Simulation summary

PBE run on NaAg₃I₄ [No. 215] finished: softest optical mode frequency at q = 0 (negative if unstable) = 24.17 cm^-1, orientationally averaged electronic relative permittivity εr,∞ = 4.247
r²SCAN+rVV10 run on PbBrI [P3m1] finished: softest optical mode frequency at q = 0 (negative if unstable) = 63.89 cm^-1
PET-OMAD-S (machine-learned potential) run on ordered Sr₀.₅Ca₀.₅WSe₃ [No. 123] finished: softest optical mode frequency at q = 0 (negative if unstable) = -95.04 cm^-1
MACE-MPA-0 (machine-learned potential) run on ordered Cd₀.₂Zn₀.₈S [No. 119] finished: softest optical mode frequency at q = 0 (negative if unstable) = 50.68 cm^-1
PBEsol run on orthorhombic ZnSiN₂ [No. 33], -0.75% uniaxial strain along [100] finished: softest optical mode frequency at q = 0 (negative if unstable) = 140.8 cm^-1, orientationally averaged electronic relative permittivity εr,∞ = 5.158, long-wavelength index of refraction (isotropic average) = 2.271; vs lab value: ZnSiN2 (Pna21): refractive index = 2.205 (film, at 676.4 nm, along c, TE max guided mode, assumed to be n_z)
spline MEAM (force field) run on open-framework Si (Si24) [No. 63] finished: softest optical mode frequency at q = 0 (negative if unstable) = 65.01 cm^-1
PBE run on MgCu₃ [No. 65] finished: softest optical mode frequency at q = 0 (negative if unstable) = 37.47 cm^-1
PBE run on half-Heusler MgNiBi, at 3 GPa finished: softest optical mode frequency at q = 0 (negative if unstable) = 159.9 cm^-1